| compound | space group | theory | wire-grid PER at 365 nm [dB] | TM transmittance of the wire-grid polarizer at 365 nm [%] |
|---|---|---|---|---|
| ScZn2Ge | P4/mmm | Meep, on r2SCAN | 25.7 | 67 |